First-principles data

BaCuAlSi$_{2}$ (I$\bar{4}$m2), uniaxial [001] strain of +0.8% | DFT (LDA) | lowest zone-center optical phonon frequency (negative if imaginary): 37.09 cm^-1
Zn3WN4 (I-42m) | HLE17 (remark: doubtful) | harmonic mean of the directional hole effective masses: 1.891 m₀
CdZn5S4Te2 (P3m1) | DFT-PBEsol | E$_{form}$: -0.58 eV per atom
BiCuSeO (P4/nmm), -0.75% (001) biaxial strain | DFT-PBEsol (remark: doubtful) | κ$_{ph}$ ∥ c at 300 K: 0.961 W/(m K); vs lab value: BiCuSeO (P4/nmm): thermal conductivity = 1.02 W/(m K) (undoped, literature value)
Al5P2Sb3 (I-4m2) | TASK | computed E$_{g}$ (direct): 1.621 eV
Sn7C (Pm), +3.6% shear strain between [001] and [010] | DFT-r2SCAN | DOS near E$_{F}$ (about ±0.2 eV): 0.200 states/eV per atom | E$_{strain}$: 2.875 meV atom⁻¹ | shear component of the stress tensor: 0.861 GPa
Li$_{2}$TlAsI$_{6}$ (R$\bar{3}$) | DFT-HSE06 | computed E$_{g}$: 2.63 eV
Y$_{4}$PNS$_{2}$ (P2/m) | DFT-HSE06 | computed E$_{g}$: 0.00 eV
BeZn2CdTe4 (P-42m) | evGW@r²SCAN | computed E$_{g}$ (direct): 2.677 eV
barium selenide (BaSe) (P6$_{3}$/mmc) | DFT-HSE06 | computed E$_{g}$ (direct): 2.880 eV; vs lab value: BaSe (NaCl structure, Fm-3m): smallest direct gap = 3.66 eV (2 K, at X)
ScRhGe (P$\bar{6}$2m) | HISS | DOS near E$_{F}$ (about ±0.2 eV): 0.224 states/eV per atom
MnIn2 (P4/mmm) | DFT-r2SCAN | E$_{form}$: -0.04 eV per atom
ScTiPt$_{2}$ (P4/mmm) | DFT-r2SCAN | crystallographic density D$_{x}$: 11.91 g/cc | average nearest-neighbor distance ⟨d$_{NN}$⟩: 2.743 angstrom | length of lattice vector a: 3.104 angstrom | unit-cell parameter c: 6.987 angstrom | average nearest-neighbor distance at the 13-coordinate Pt site: 2.920 angstrom
NaKSeO$_{4}$ (I$\bar{4}$) | DFT (LDA) (remark: doubtful: it includes the strain energy of another functional's geometry) | E$_{form}$: -1.54 eV per atom
TaWSiC3 (P3m1) | optB88-vdW | DOS near E$_{F}$ (about ±0.2 eV): 0.397 states/eV per atom
YScGa$_{2}$ (Amm2) | DFT-HSE06 | lowest zone-center optical phonon frequency (negative if imaginary): 101.7 cm^-1
In$_{4}$GeSb$_{2}$Te (I$\bar{4}$2m) | r²SCAN+rVV10+SOC | E$_{form}$: -0.20 eV per atom
MgPtO$_{3}$ (Cmcm) | DFT-PBEsol (remark: doubtful) | harmonic mean of the directional hole effective masses: 1.778 m₀
Ba$_{3}$Zn$_{2}$As$_{4}$ (C2/m), constrained to the Ba$_{3}$Zn$_{2}$P$_{4}$ lattice | DFT-PBEsol | DOS near E$_{F}$ (about ±0.2 eV): 0.102 states/eV per atom
ZnBAlS4 (I-4) | DFT-HSE06 | computed E$_{g}$ (direct): 4.116 eV
ScV$_{2}$N (Cmmm) | DFT (LDA) | average volume per atom: 12.4 Å3/atom
Ru$_{2}$AlSi (Fm$\bar{3}$m), uniaxial [110] strain of -0.5% | DFT-r2SCAN | crystallographic density D$_{x}$: 8.469 g/cc | average nearest-neighbor distance ⟨d$_{NN}$⟩: 2.533 angstrom | minimum first-shell distance around Ru: 2.533 angstrom | first-shell Ru bond distance (max.): 2.547 angstrom | average transverse strain: 0.142 %
In$_{2}$Ga$_{2}$AsP$_{3}$ (R3m), external pressure of 2 GPa | SevenNet-0 (machine-learned potential) | average volume per atom: 23.5 Å3/atom
Sr$_{5}$MgS$_{6}$ (C2/m), uniaxial [010] strain of +2.4% | DFT-PBEsol (remark: without LO-TO splitting) | highest optical phonon frequency at Γ: 256 cm^-1